Relaxed structures from a DFT study of a regular Si-Si bond near the interface of SiO2 on relaxed Si0.25Ge0.75(001)

They can include metastable forms and reference structures, such as a clean host or a free molecule. Learned potentials proposed many of the starting structures, and made any amorphous part.

A periodic cell (Ge70H4O72Si66, charge -2), relaxed in r2SCAN:
212
Lattice="11.2212 0 0 0 11.2212 0 0.0683 0.5976 30.4881" pbc="T T T"
O 10.554 5.538 0.082
O 11.098 0.309 0.329
O 3.554 11.103 0.41
Ge 6.66 1.143 0.516
Ge 1.657 7.404 0.507
O 5.352 9.268 0.457
Si 4.799 4.802 0.725
Si 6.677 6.36 0.701
Si 0.948 1.457 0.807
Si 10.064 10.354 0.838
Si 9.629 4.466 0.89
Si 5.888 8.335 1.708
Si 2.742 0.352 1.798
Ge 5.653 2.914 1.924
Ge 2.901 5.787 1.873
Ge 8.329 0.16 2.043
Ge 0.087 8.638 1.966
Ge 11.042 3.013 2.106
Ge 8.294 5.725 2.309
Ge 4.141 1.586 3.313
Ge 1.441 4.385 3.336
Ge 4.299 7.241 3.277
Ge 7.026 9.787 3.323
Ge 1.581 10.014 3.311
Ge 9.842 7.254 3.418
Ge 9.699 1.577 3.524
Ge 6.995 4.168 3.584
Ge 0.029 0.12 4.747
Si 2.815 2.993 4.749
Si 2.916 8.607 4.74
Ge 5.578 11.305 4.668
Ge 5.561 5.728 4.791
Ge 0.026 5.772 4.768
Si 8.46 8.595 4.823
Si 8.426 2.927 4.991
Ge 1.429 1.583 6.135
Ge 7.052 7.15 6.15
Ge 1.465 7.216 6.113
Si 4.234 9.964 6.148
Ge 6.981 1.47 6.189
Si 4.162 4.347 6.168
Si 9.86 4.365 6.2
Si 9.839 9.964 6.164
Ge 2.822 5.773 7.545
Ge 5.64 8.594 7.527
Ge 2.844 11.36 7.545
Ge 0.03 2.981 7.568
Ge 5.577 2.951 7.555
Ge 8.459 5.75 7.582
Ge 0.016 8.583 7.559
Ge 8.465 11.341 7.568
Ge 4.194 1.57 9.019
Ge 9.835 1.567 8.989
Ge 7.045 4.322 8.989
Ge 1.442 4.363 9.001
Ge 4.226 7.193 8.966
Ge 9.822 7.189 9.017
Ge 1.448 9.958 9.003
Ge 7.055 9.951 8.994
Si 2.843 2.997 10.404
Si 8.469 2.963 10.384
Ge 5.613 5.75 10.375
Ge 11.216 5.742 10.407
Si 2.862 8.582 10.39
Si 8.431 8.589 10.399
Ge 0.031 11.375 10.408
Ge 5.64 11.377 10.407
Si 9.82 9.958 11.739
Ge 1.458 1.611 11.798
Ge 7.079 1.601 11.8
Si 9.812 4.336 11.775
Si 4.221 4.361 11.774
Ge 1.46 7.157 11.76
Ge 7.028 7.18 11.771
Si 4.231 9.965 11.758
Ge 11.188 8.543 13.096
Ge 2.917 11.403 13.141
Ge 11.242 3.021 13.212
Ge 5.665 3.064 13.179
Ge 2.838 5.716 13.207
Ge 8.422 5.727 13.152
Ge 5.59 8.579 13.189
Ge 8.498 11.372 13.181
Ge 1.397 9.971 14.419
Ge 4.347 1.608 14.594
Ge 9.85 1.614 14.64
Ge 9.841 7.09 14.569
Ge 4.143 7.198 14.641
Ge 7.099 9.924 14.581
Ge 1.457 4.345 14.73
Ge 6.998 4.469 14.713
Si 8.528 8.532 15.937
Si 2.658 8.602 15.924
Si 8.427 3.025 15.993
Ge 0.087 11.354 15.965
Ge 5.781 11.373 16.009
Si 2.896 2.883 16.054
Ge 11.252 5.829 16.145
Ge 5.572 5.94 16.152
Ge 3.781 10.377 17.028
Si 2.05 0.868 17.128
Si 10.322 9.511 17.114
Si 0.833 7.845 17.264
Si 7.235 1.549 17.352
Si 4.272 4.311 17.388
Si 7.066 7.416 17.433
Ge 9.909 4.215 17.489
H 10.909 3.178 18.028
O 8.456 0.946 18.328
O 7.732 6.306 18.422
Si 5.564 2.678 18.521
O 3.314 5.098 18.533
O 6.516 8.585 18.48
H 3.968 10.026 18.504
O 9.905 9.945 18.664
O 1.873 0.819 18.799
O 1.046 7.724 18.925
O 4.385 1.623 18.993
Si 8.891 5.52 19.224
Si 9.038 11.1 19.386
Si 2.946 1.599 19.723
O 0.902 5.232 19.689
Si 2.394 4.636 19.779
O 9.954 6.625 19.793
O 2.292 3.053 19.89
O 6.243 3.186 19.914
Si 0.335 6.724 19.975
Si 6.686 9.187 19.968
O 7.741 10.402 20.08
O 10.007 0.621 20.483
O 8.173 4.847 20.533
O 5.244 9.715 20.528
Si 6.728 4.272 20.979
O 5.597 5.43 21.049
O 7.169 8.02 21.013
O 3.202 0.995 21.191
O 2.99 5.133 21.193
O 3.991 7.517 21.273
O 0.671 7.184 21.491
Si 4.24 5.981 21.711
Si 4.445 8.994 21.745
Si 10.582 11.459 21.951
O 3.15 9.823 22.217
O 10.065 9.948 22.177
O 0.969 11.437 22.206
O 6.859 3.503 22.389
Si 2.578 11.339 22.378
Si 6.952 7.981 22.616
O 5.553 8.768 22.94
O 9.936 1.235 23.044
Si 0.515 6.912 23.067
O 6.917 6.462 23.155
O 4.248 5.839 23.326
O 11.024 5.493 23.373
O 8.162 8.659 23.399
Si 9.677 9.143 23.509
O 10.773 8.005 23.749
O 3.111 0.64 23.817
O 1.943 6.989 23.804
Si 6.583 3.05 23.905
O 5.205 2.23 24.062
O 7.731 2.002 24.344
Si 9.343 1.956 24.358
O 9.863 3.462 24.361
Si 3.219 6.294 24.492
Si 10.151 5.003 24.643
Si 7.186 5.918 24.662
O 6.587 4.413 24.803
O 8.787 5.846 24.844
O 9.665 10.088 24.782
Si 4.097 1.375 24.873
O 2.799 4.991 25.335
O 3.929 7.372 25.458
O 9.816 1.228 25.727
O 3.198 2.426 25.697
O 6.529 6.985 25.701
O 4.779 11.573 25.944
O 11.002 5.155 25.998
Si 10.229 10.912 26.011
O 0.621 10.775 26.107
Si 3.225 3.867 26.406
Si 5.196 7.58 26.445
O 5.231 9.149 26.857
O 4.665 4.19 27.052
Si 4.518 10.573 27.214
O 2.909 10.419 27.348
O 9.586 10.293 27.358
Si 1.431 11.019 27.498
O 2.198 3.838 27.625
Si 10.744 5.073 27.588
O 1.345 1.373 27.795
O 5.022 6.7 27.79
O 9.233 5.563 27.919
O 10.949 3.542 28.122
Si 5.25 5.146 28.218
O 6.812 4.736 28.307
O 0.593 6.082 28.274
Si 1.183 2.858 28.389
O 5.041 11.147 28.646
Si 10.303 9.737 28.703
O 0.64 10.225 28.665
O 10.352 8.137 28.842
Si 8.081 5.409 29.047
Si 0.185 7.069 29.508
O 4.527 4.942 29.642
H 7.411 2.275 29.747
O 7.543 6.811 29.7
O 1.549 2.826 29.948
O 9.485 10.359 29.937
O 8.677 4.447 30.223
Si 5.094 11.316 30.295
H 2.724 9.016 30.437

A periodic cell (Ge70H4O72Si66, charge -1, net moment 1 μB), relaxed in r2SCAN:
212
Lattice="11.2212 0 0 0 11.2212 0 0.0683 0.5976 30.4881" pbc="T T T"
O 10.562 5.548 0.096
O 11.121 0.312 0.338
O 3.565 11.111 0.427
Ge 6.669 1.157 0.509
Ge 1.666 7.409 0.494
O 5.364 9.28 0.458
Si 4.794 4.804 0.715
Si 6.678 6.365 0.715
Si 0.961 1.471 0.811
Si 10.076 10.362 0.829
Si 9.631 4.476 0.893
Si 5.887 8.35 1.712
Si 2.753 0.362 1.809
Ge 5.661 2.922 1.928
Ge 2.904 5.797 1.873
Ge 8.338 0.17 2.037
Ge 0.095 8.638 1.962
Ge 11.046 3.021 2.11
Ge 8.301 5.733 2.319
Ge 4.158 1.59 3.322
Ge 1.45 4.392 3.335
Ge 4.301 7.249 3.282
Ge 7.038 9.8 3.323
Ge 1.584 10.017 3.313
Ge 9.853 7.26 3.419
Ge 9.705 1.581 3.523
Ge 7.004 4.175 3.59
Ge 0.035 0.124 4.749
Si 2.918 8.611 4.743
Ge 5.585 11.302 4.68
Si 2.823 2.995 4.754
Ge 5.566 5.732 4.794
Ge 0.028 5.775 4.774
Si 8.47 8.6 4.824
Si 8.433 2.928 4.993
Ge 1.434 1.586 6.136
Ge 1.471 7.215 6.119
Ge 7.059 7.156 6.147
Ge 6.989 1.473 6.192
Si 4.169 4.351 6.173
Si 9.861 4.369 6.203
Si 4.234 9.964 6.153
Si 9.849 9.969 6.17
Ge 5.639 8.59 7.535
Ge 2.846 11.365 7.547
Ge 0.031 2.979 7.571
Ge 5.584 2.951 7.556
Ge 2.823 5.769 7.556
Ge 8.46 5.753 7.582
Ge 0.024 8.585 7.561
Ge 8.466 11.339 7.576
Ge 4.2 1.57 9.017
Ge 9.84 1.567 8.993
Ge 7.049 4.323 8.988
Ge 1.442 4.358 9.005
Ge 4.227 7.191 8.973
Ge 9.829 7.189 9.012
Ge 7.056 9.947 8.998
Ge 1.452 9.962 9.003
Si 2.845 2.992 10.403
Si 8.471 2.962 10.384
Ge 5.613 5.747 10.378
Ge 11.217 5.737 10.407
Si 2.862 8.58 10.392
Si 8.436 8.585 10.398
Ge 0.029 11.372 10.413
Ge 5.641 11.373 10.407
Si 9.816 9.956 11.742
Ge 1.462 1.607 11.8
Ge 7.082 1.596 11.796
Si 9.817 4.329 11.778
Si 4.218 4.36 11.773
Ge 1.457 7.154 11.76
Ge 7.031 7.177 11.771
Si 4.236 9.96 11.759
Ge 11.186 8.54 13.093
Ge 2.915 11.393 13.148
Ge 11.243 3.011 13.215
Ge 5.663 3.056 13.172
Ge 2.834 5.713 13.206
Ge 8.424 5.722 13.15
Ge 5.59 8.572 13.189
Ge 8.493 11.365 13.184
Ge 1.396 9.962 14.42
Ge 4.346 1.605 14.589
Ge 9.848 1.604 14.639
Ge 9.84 7.086 14.562
Ge 4.143 7.189 14.638
Ge 7.094 9.919 14.581
Ge 1.454 4.34 14.73
Ge 7 4.462 14.701
Si 8.52 8.526 15.935
Si 2.663 8.596 15.921
Si 8.431 3.021 15.991
Ge 0.088 11.348 15.961
Ge 5.772 11.367 16.005
Si 2.892 2.875 16.053
Ge 11.249 5.821 16.142
Ge 5.57 5.928 16.149
Ge 3.778 10.37 17.03
Si 2.049 0.86 17.129
Si 10.318 9.508 17.113
Si 7.228 1.548 17.346
Si 0.837 7.837 17.262
Si 4.271 4.303 17.388
Si 7.065 7.4 17.433
Ge 9.908 4.21 17.491
H 10.918 3.17 18.002
O 8.443 0.921 18.305
O 7.737 6.289 18.411
Si 5.561 2.672 18.534
O 3.312 5.09 18.522
O 6.506 8.566 18.472
H 3.972 10.017 18.503
O 9.901 9.938 18.659
O 1.871 0.808 18.795
O 1.041 7.715 18.917
O 4.38 1.614 18.988
Si 8.89 5.511 19.229
Si 9.027 11.089 19.381
Si 2.942 1.592 19.723
O 0.902 5.227 19.676
Si 2.393 4.63 19.773
O 9.953 6.619 19.785
O 2.288 3.047 19.87
O 6.241 3.179 19.921
Si 0.335 6.716 19.975
Si 6.673 9.173 19.963
O 7.726 10.39 20.062
O 9.992 0.618 20.472
O 8.17 4.839 20.532
O 5.23 9.703 20.514
Si 6.723 4.269 20.988
O 5.594 5.428 21.045
O 7.161 8.013 21.009
O 3.199 0.996 21.191
O 2.991 5.124 21.183
O 3.981 7.512 21.272
O 0.674 7.173 21.487
Si 4.236 5.978 21.71
Si 4.434 8.991 21.741
Si 10.573 11.462 21.944
O 3.139 9.824 22.209
O 10.061 9.948 22.166
O 0.961 11.445 22.196
O 6.855 3.504 22.395
Si 2.57 11.34 22.378
Si 6.946 7.985 22.615
O 5.545 8.771 22.931
O 9.921 1.237 23.032
Si 0.516 6.91 23.067
O 6.91 6.467 23.159
O 4.242 5.833 23.323
O 11.031 5.49 23.378
O 8.156 8.67 23.392
Si 9.674 9.145 23.5
O 10.766 8.002 23.736
O 3.107 0.639 23.816
O 1.943 6.996 23.804
Si 6.578 3.052 23.913
O 5.196 2.238 24.066
O 7.724 2 24.349
Si 9.336 1.956 24.352
O 9.853 3.463 24.352
Si 3.219 6.297 24.491
Si 10.148 5 24.642
Si 7.186 5.922 24.665
O 6.587 4.417 24.808
O 8.788 5.852 24.842
O 9.676 10.089 24.773
Si 4.09 1.378 24.873
O 2.796 4.998 25.338
O 3.934 7.376 25.453
O 9.818 1.23 25.719
O 3.187 2.426 25.698
O 6.533 6.988 25.709
O 4.775 11.578 25.945
O 10.993 5.144 26.004
Si 10.233 10.915 26.003
O 0.626 10.784 26.11
Si 3.22 3.869 26.404
Si 5.197 7.585 26.445
O 5.23 9.153 26.864
O 4.662 4.188 27.053
Si 4.52 10.58 27.215
O 9.589 10.293 27.351
O 2.911 10.427 27.362
Si 1.432 11.025 27.502
O 2.193 3.845 27.626
Si 10.739 5.074 27.592
O 1.34 1.377 27.812
O 5.015 6.704 27.79
O 9.231 5.574 27.931
O 10.947 3.55 28.144
Si 5.244 5.149 28.212
O 6.807 4.745 28.318
O 0.588 6.089 28.276
Si 1.183 2.865 28.395
O 5.045 11.158 28.649
Si 10.303 9.744 28.697
O 0.642 10.223 28.667
O 10.345 8.145 28.859
Si 8.076 5.419 29.053
Si 0.181 7.073 29.507
O 4.521 4.944 29.64
H 7.422 2.297 29.746
O 7.536 6.819 29.716
O 9.489 10.377 29.932
O 1.561 2.838 29.955
O 8.672 4.46 30.234
Si 5.098 11.327 30.292
H 2.737 9.022 30.438
